Task: estimate the PBEsol on rescaled r²SCAN geometries result for a free-standing 0.78 nm thick (111) film of RuAl (space group Pm-3m) (9 atomic layers, both faces Al-terminated, with 6.5 N atoms/nm² adsorbed in an ordered layer on the top face, 300 K, current along [10-1]) (remark: not checked against measurements).
Answer: ballistic conductance per width (Fermi level shifted by -0.2 eV) 5.99 G₀/nm, ballistic conductance per width (Fermi level shifted by -0.1 eV) 5.28 G₀/nm, ballistic conductance per width (Fermi level shifted by +0.1 eV) 4.31 G₀/nm and ballistic conductance per width (Fermi level shifted by +0.2 eV) 4.83 G₀/nm

Task: estimate the DFT (r2SCAN) result for an unsupported 1.21-nm-thick nanosheet with (110) faces, made of NiAl (space group Pm-3m, no. 221) (6 atomic layers, with 8.6 Cl atoms/nm² adsorbed in an ordered layer on the top face, 300 K, current along [001]) (remark: not checked against measurements; the adsorbed atoms are so close that they probably repel and overlap).
Answer: ballistic conductance per width (Fermi level shifted by -0.2 eV) 13.5 G₀/nm, ballistic conductance per width (Fermi level shifted by -0.1 eV) 14.2 G₀/nm, ballistic conductance per width (Fermi level shifted by +0.1 eV) 13.9 G₀/nm and ballistic conductance per width (Fermi level shifted by +0.2 eV) 13.4 G₀/nm

Q: What does RPBE on rescaled r²SCAN geometries give for an unsupported 1.78-nm-thick nanosheet with (110) faces, made of Mo (space group Im-3m, no. 229) (8 atomic layers, 300 K, current along [001]) (remark: not checked against measurements)?
A: The ballistic conductance per width is 31.2 G₀/nm, the ballistic conductance per cross-sectional area is 1.35 ×10¹⁵ S/m², the ratio to the bulk's ballistic conductance per area is 1.08 and the ratio to the bulk's conductivity (at the same constant relaxation time) is 0.933.

Q: What does DFT (r2SCAN) give for an unsupported 2.31-nm-thick nanosheet with (100) faces, made of Ir (space group Fm-3m, no. 225) (12 atomic layers, 300 K, current along [011]) (remark: not checked against measurements)?
A: The ballistic conductance per width (Fermi level shifted by -0.2 eV) is 47.1 G₀/nm, the ballistic conductance per width (Fermi level shifted by -0.1 eV) is 46.0 G₀/nm, the ballistic conductance per width (Fermi level shifted by +0.1 eV) is 49.3 G₀/nm and the ballistic conductance per width (Fermi level shifted by +0.2 eV) is 49.5 G₀/nm.

Task: estimate the PBEsol on rescaled r²SCAN geometries result for an unsupported 1.42-nm-thick nanosheet with (111) faces, made of Al3Sc (space group Pm-3m, no. 221) (6 atomic layers, 300 K, current along [10-1]) (remark: not checked against measurements).
Answer: ballistic conductance per width (Fermi level shifted by -0.2 eV) 8.59 G₀/nm, ballistic conductance per width (Fermi level shifted by -0.1 eV) 7.36 G₀/nm, ballistic conductance per width (Fermi level shifted by +0.1 eV) 7.13 G₀/nm and ballistic conductance per width (Fermi level shifted by +0.2 eV) 6.79 G₀/nm

Task: estimate the PBEsol on rescaled r²SCAN geometries result for an unsupported 0.8-nm-thick nanosheet with (0001) faces, made of MoP (space group P-6m2, no. 187) (5 atomic layers, both faces P-terminated, 300 K, current along [1-100]) (remark: not checked against measurements).
Answer: ballistic conductance per width (Fermi level shifted by -0.2 eV) 11.0 G₀/nm, ballistic conductance per width (Fermi level shifted by -0.1 eV) 10.8 G₀/nm, ballistic conductance per width (Fermi level shifted by +0.1 eV) 5.67 G₀/nm and ballistic conductance per width (Fermi level shifted by +0.2 eV) 3.78 G₀/nm

Q: What does PBEsol on rescaled r²SCAN geometries give for an unsupported 0.23-nm-thick nanosheet with (110) faces, made of MoSi2 (space group I4/mmm, no. 139) (1 atomic layer, 300 K, current along [1-1-1]) (remark: not checked against measurements)?
A: The ballistic conductance per width is 5.28 G₀/nm, the ballistic conductance per cross-sectional area is 1.81 ×10¹⁵ S/m², the ratio to the bulk's ballistic conductance per area is 11.6, the ratio to the bulk's conductivity (at the same constant relaxation time) is 15.2 and the share of the ballistic conductance in the majority spin channel is 44 %.

Q: What does PBEsol on rescaled r²SCAN geometries give for an unsupported 4.1-nm-thick nanosheet with (0001) faces, made of Os (space group P6_3/mmc, no. 194) (19 atomic layers, 300 K, current along [11-20]) (remark: not checked against measurements; a lower magnetic state may have been missed)?
A: The ballistic conductance per width (Fermi level shifted by -0.2 eV) is 63.3 G₀/nm, the ballistic conductance per width (Fermi level shifted by -0.1 eV) is 64.0 G₀/nm, the ballistic conductance per width (Fermi level shifted by +0.1 eV) is 66.3 G₀/nm and the ballistic conductance per width (Fermi level shifted by +0.2 eV) is 68.2 G₀/nm.

Task: estimate the RPBE on rescaled r²SCAN geometries result for a free-standing 0.51 nm thick (110) film of Cu (space group Fm-3m) (4 atomic layers, 300 K, current along [001]) (remark: not checked against measurements).
Answer: ballistic conductance per width 7.28 G₀/nm, ballistic conductance per cross-sectional area 1.09 ×10¹⁵ S/m², ratio to the bulk's ballistic conductance per area 1.03 and ratio to the bulk's conductivity (at the same constant relaxation time) 0.910

Task: estimate the DFT (r2SCAN) result for an unsupported 0.44-nm-thick nanosheet with (100) faces, made of CoSi2 (space group Fm-3m, no. 225) (3 atomic layers, both faces Si-terminated, 300 K, current along [001]) (remark: not checked against measurements).
Answer: ballistic conductance per width 7.78 G₀/nm, ballistic conductance per cross-sectional area 1.36 ×10¹⁵ S/m², ratio to the bulk's ballistic conductance per area 1.72 and ratio to the bulk's conductivity (at the same constant relaxation time) 1.78

Q: What does PBEsol on rescaled r²SCAN geometries give for an unsupported 0.64-nm-thick nanosheet with (0001) faces, made of Ru (space group P6_3/mmc, no. 194) (3 atomic layers, with 7.9 Cl atoms/nm² adsorbed in an ordered layer on the top face, 300 K, current along [1-100]) (remark: not checked against measurements; the adsorbed atoms are so close that they probably repel and overlap)?
A: The ballistic conductance per width (Fermi level shifted by -0.2 eV) is 12.5 G₀/nm, the ballistic conductance per width (Fermi level shifted by -0.1 eV) is 12.6 G₀/nm, the ballistic conductance per width (Fermi level shifted by +0.1 eV) is 11.9 G₀/nm and the ballistic conductance per width (Fermi level shifted by +0.2 eV) is 12.0 G₀/nm.

Q: What does RPBE on rescaled r²SCAN geometries give for an unsupported 0.43-nm-thick nanosheet with (100) faces, made of Mo3Si (space group Pm-3n, no. 223) (3 atomic layers, both faces Mo/Si-terminated, 300 K, current along the less conductive in-plane <100> axis) (remark: not checked against measurements)?
A: The ballistic conductance per width (Fermi level shifted by -0.2 eV) is 5.43 G₀/nm, the ballistic conductance per width (Fermi level shifted by -0.1 eV) is 5.48 G₀/nm, the ballistic conductance per width (Fermi level shifted by +0.1 eV) is 5.15 G₀/nm and the ballistic conductance per width (Fermi level shifted by +0.2 eV) is 5.34 G₀/nm.